Ag26MgF27 (space group Fm-3m) was studied in DFT (r2SCAN), where its formation energy equals -1.27 eV/atom.
Within DFT (r2SCAN), Na₂Co₁₂P₇ (space group P6̄) is found to have a formation energy of -0.48 eV/atom.
CsGaO2 (space group Fd-3m) was studied in hybrid DFT (HSE06), where its formation energy equals -1.80 eV/atom.
Within DFT (PBEsol), Pd4Ge (space group P-1) is found to have a formation energy of -0.37 eV/atom.